DFT results

Task: estimate the RPBE on r2SCAN geometries result for one impact of a neutral 25 eV He atom on clean m-HfO2(-111) (incidence along the surface normal, lateral distance 0.80 Å to the O atom 1.2 Å below the top and 1.59 Å to the Hf atom 1.2 Å below the top, slab temperature 0 K, at peak projectile force) (remark: not checked against measurements; one trajectory, not a mean).
Answer: potential energy (relative to the slab at rest and the projectile far away) 16.53 eV